DFT results

crystal; symmetry; system; method; remark; surface energy per unit area [J/m2]; experiment
rhombohedral PbSSnTe; #160; (11-20) surface, 4.3 Å thick layer; DFT (PBEsol); -; 0.23; -
orthorhombic IrSi; -; (100) surface, 8.3 Å thick layer; PET-MAD-S 1.6 (machine-learned potential); -; 2.65; -
hcp Li; #194; (0001) surface, 10.2 Å thick layer; rSCAN; -; 0.50; -
hexagonal CdTe; -; (11-20) surface, 9.2 Å thick layer; DFT (PBEsol); -; 0.23; -
SiTe2; I-42d; (110) surface, 6.7 Å film; DFT (PBE); doubtful: it includes the strain energy of another functional's geometry; 0.38; -
hexagonal Cu3Sn; #194; (0001) surface, 4.3 Å thick layer; SevenNet-l3i5 (machine-learned potential); -; 0.83; -
TiSiC2; P3m1; (11-20) surface, 9.7 Å film; SevenNet-l3i5 (machine-learned potential); -; 1.59; -
rock-salt NTi; #225; (110) surface, 8.9 Å thick layer; MEAM (force field); -; 2.45; -
orthorhombic HfSi4Ti; #38; (010) surface, 3.6 Å thick layer; PET-MAD-S 1.6 (machine-learned potential); -; 1.91; -
rock-salt TaC; Fm-3m; (001) surface, 11.2 Å film; SCAN; doubtful: it includes the strain energy of another functional's geometry; 1.70; TaC (phase not stated): mean surface energy = 1.29 J/m² (1373 K)
tetragonal As2CaNi2; #139; (100) surface, 8.2 Å thick layer; DFT-LDA; -; 1.28; -
rhombohedral N2TiZr; #166; (10-10) surface, 4.5 Å thick layer; DFT (PBE); doubtful: it includes the strain energy of another functional's geometry; 2.76; -
monoclinic CoNbO4; #12; (110) surface, 7.2 Å thick layer; DFT (PBEsol); -; 0.96; -
rhombohedral C2NbSi; #160; (11-20) surface, 6.4 Å thick layer; PET-OMat-S (machine-learned potential); -; 1.74; -
hcp Ni; P63/mmc; (10-10) surface, 4.2 Å film; DFT (PBEsol); -; 2.36; Ni (Fm-3m): mean surface energy = 1.9 J/m² (solid-vapour, near melting point)
MgCd3S2Te2; R3m; (11-20) surface, 4.3 Å film; DFT (PBE); doubtful: it includes the strain energy of another functional's geometry; 0.23; -
NiAs-type CrSb; #194; (11-20) surface, 6.0 Å thick layer; DFT (PBEsol); doubtful: it includes the strain energy of another functional's geometry; 1.32; -
L10 NiZn; #123; (110) surface, 9.6 Å thick layer; WC; doubtful: it includes the strain energy of another functional's geometry; 1.89; -
tetragonal AlInP2; #115; (100) surface, 18.0 Å thick layer; r2SCAN meta-GGA; -; 0.85; -
zinc-blende CdS; -; (110) surface, 12.6 Å thick layer; PET-MAD-S 1.6+D3(BJ) (machine-learned potential); -; 0.58; -
orthorhombic CrLuO3; #62; (100) surface, 8.2 Å thick layer; DFT (PBEsol); not the ground state; 1.69; -
rhombohedral BiNaSeTe; #160; (11-20) surface, 8.7 Å thick layer; LAK; doubtful: it includes the strain energy of another functional's geometry; 0.28; -
rhombohedral C2ScTa; #166; (11-20) surface, 6.3 Å thick layer; r2SCAN+SOC; doubtful: it includes the strain energy of another functional's geometry; 3.20; -
FeCoB2; Pmn21; (100) surface, 4.5 Å film; PET-OMat-S (machine-learned potential); -; 3.00; -